First-principles data

## lithium vanadium hydride LiVH4 [I41md]
PBEsol results
remark: not the ground state
volume: 8 Å^3/atom

## Cd3H4O5 [P-3m1]
MACE-MPA-0+D3(BJ) (machine-learned potential) results
volume: 11 Å^3/atom

## ordered WS1.5Se0.5 [P3m1], ε_biax = +1% in the (0001) plane
PBE+D3(BJ) results
volume: 18 Å^3/atom

## ordered Sn0.5Ge0.5O2 [Pmn21], uniaxially strained by -1% along [100]
PBE0@PBE results
calculated electronic band gap: 3.6 eV

## HfSiO4 [P2]
SevenNet-l3i5+D3(BJ) (machine-learned potential) results
ΔH_f: -3.0 eV per atom
experiment: HfSiO4 (hafnon (zircon structure), I41/amd): formation enthalpy = -2050.6 kJ/mol (298 K, drop solution calorimetry)

## AgAlCl4 [P-42c]
PBE results
electron effective mass m*: 0.49 mₑ

## HfSiGeO6 [P2]
MACE-MPA-0 (machine-learned potential) results
remark: without LO-TO splitting
highest-frequency Γ mode without LO–TO splitting: 997 cm-1

## Ti2CN [P-3m1]
PBE results
remark: without LO-TO splitting
highest-frequency Γ mode without LO–TO splitting: 720 cm-1

## NbN [Fm-3m], at 3 GPa
PBE results
density of states N(E) averaged over approximately E_F ± 0.2 eV: 0.490 states/eV per atom
mean Fermi velocity ⟨v_F⟩: 8.267 10⁵ m/s

## half-Heusler LiZnP
GW (G0W0@PBE) results
calculated direct band gap: 2.192 eV

## TiGeSi [Fdd2], uniaxially strained by +1% along [010]
PBEsol results
a-axis lattice constant: 4.863 Å
lattice parameter b: 8.702 Å
unit-cell parameter c: 8.352 Å
density ρ: 5.585 g/cm^3
mean distance to the closest neighbouring atom: 2.584 Å
d_min(Si–first shell): 2.582 Å

## ordered Ge0.625Si0.375 [R3m], (0001)-plane biaxial strain: +3%, cell clamped out of plane
PET-OMat-S (machine-learned potential) results
strain energy per atom: 20.46 meV/atom
average in-plane stress (σ_xx + σ_yy)/2 (tensile > 0): 4.511 GPa

## CrTiCN [R3m], fixed VTiCN cell
revPBE results
net magnetic moment μ: 0.5 μ_B/atom

## HfZrNb2O8 [Pm], on the lattice of HfZrTi2O8
PBEsol results
density of states N(E) averaged over approximately E_F ± 0.4 eV: 0.436 states/eV per atom

## intermetallic Cu9InSn2 [P2], fixed Au9InSn2 cell
PBEsol results
density of states N(E) averaged over approximately E_F ± 0.4 eV: 0.367 states/eV per atom

## magnesium zinc oxide Mg5Zn2O7 [I4/mmm], uniaxially strained by -1.2% along [001]
rigid-ion Morse (force field) results
volume: 9 Å^3/atom